Computed values

In2Ga4As3Sb3(10-10) slab (space group P31m), 6.4 Å thick film by r2SCAN meta-GGA -> ionization potential (IP) 5.2 eV
InBiTe2(11-20) slab (space group R3m), 13.1 Å thick film by DFT (PBEsol) -> ionization potential (IP) 4.5 eV
Cd3S2Se (space group Fdd2), (010) surface, 18.8 Å film by DFT-LDA -> ionization potential (IP) 5.9 eV
ordered CdS0.2Se0.4Te0.4(010) slab (space group Cm), 8.8 Å thick film by r2SCAN+D4 -> ionization potential (IP) 5.8 eV
InGaAl3As5 (space group Cm), (010) surface, 8.1 Å film by r2SCAN meta-GGA -> ionization potential (IP) 5.5 eV
Na2TlAs(010) slab (space group P2_1/m), 11.3 Å thick film by r2SCAN meta-GGA -> ionization potential (IP) 3.5 eV
ordered CdS0.5Se0.5(11-20) slab (space group P3m1), 8.4 Å thick film by HSE06@PBE -> ionization potential (IP) 6.6 eV
AgBSe2 (space group P-1), sheet, 2 layers by v2-sregTM -> ionization potential (IP) 5.6 eV
ReTe2 (space group P-1), isolated sheet, 1-layer-thick film by rVV10 -> ionization potential (IP) 4.7 eV
Fe2Nb2O7(010) slab (space group C2/m), 8.1 Å thick film by MVS -> ionization potential (IP) 4.5 eV
ordered PbS0.2Se0.4Te0.4(010) slab (space group C2/m), 8.8 Å thick film by revTPSS -> ionization potential (IP) 4.7 eV
ordered PbSe0.5Te0.5(110) slab (space group Pmn2_1), 12.6 Å thick film by HSE06 hybrid DFT -> ionization potential (IP) 4.9 eV